[HSE06 hybrid DFT] ScAgH4Cr2O10 [P-1, No. 2], neutral vacancy on the oxygen sublattice (site 3 of 5), cell size N_atoms = 36 (remark: doubtful: differences from other cells or methods may come from unequal k-meshes, smearings or other settings): maximum atom-resolved spin moment = 0.824 Bohr magnetons
[r2SCAN meta-GGA] Th3NpO4Se4 [I4mm, No. 107]: maximum atom-resolved spin moment = 3.195 Bohr magnetons
[LDA (VWN)] USiO4 [I41/a]: maximum atom-resolved spin moment = 1.738 Bohr magnetons
[r2SCAN+rVV10] CaSc4NiO8 [R3m, No. 160]: maximum atom-resolved spin moment = 1.666 Bohr magnetons